Computed values

DFT-r2SCAN predicts that tetragonal RbPrTe$_{4}$ (space group P4/nbm) has a formation energy per atom of -1.15 eV atom⁻¹.

DFT-r2SCAN gives orthorhombic HfTiN (space group Pmn2$_{1}$) a formation energy per atom of -1.36 eV atom⁻¹.

HSE06+D3 predicts that tetragonal CdInAlTe$_{4}$ (space group I$\bar{4}$) has a formation energy per atom of -0.47 eV atom⁻¹.

HSE06+D3 predicts that rhombohedral RbIO$_{3}$ (space group R3m) has a formation energy per atom of -0.97 eV atom⁻¹.

DFT-r2SCAN predicts that cubic VW (space group Pm$\bar{3}$m) has a formation energy per atom of -0.08 eV atom⁻¹.

HSE06+D3 gives cubic La$_{3}$Sc$_{5}$O$_{12}$ (space group Ia$\bar{3}$d) a formation energy per atom of -3.70 eV atom⁻¹.

r2SCAN+U predicts that triclinic YMnW$_{2}$O$_{8}$ (space group P$\bar{1}$) has a formation energy per atom of -2.59 eV atom⁻¹.

DFT-r2SCAN predicts that cubic In$_{8}$SbAs$_{7}$ (space group F$\bar{4}$3m) has a formation energy per atom of -0.36 eV atom⁻¹.